Computed values

[r2SCAN on HSE06 geometries] diamond cubic Si (Fd-3m), W on Si's site, charge -1, spin 1/2, about D2d symmetry, nucleus: Si with 4 Si at 2.35 to 2.36 Å, 3.87 Å from the atom with the most spin, mean of 4 alike (remark: the isotropic part lacks core polarization): Si-29 contact hyperfine constant = -45.5 MHz, ²⁹Si dipolar hyperfine coupling T (A∥ = a_iso + 2T) = -2.48 MHz